Task: estimate the DFT (LDA) result for CsScTe₂ [No. 194].
Answer: reciprocal of the direction-averaged inverse hole effective mass 0.314 m_e